{"formula": "monoclinic ZrO2", "sg": "P21/c", "case": "La on Zr's site next to interstitial H, charge -2", "xc": "DFT (r2SCAN)", "remark": "such values missed their lab check, which had only other elements", "initial-state Zr 3d BE shift vs. pristine bulk (one atom, 2.7 Å from defect center) [eV]": -0.54, "initial-state Zr 3d BE shift vs. pristine bulk (one atom, 3.1 Å from defect center) [eV]": -0.37}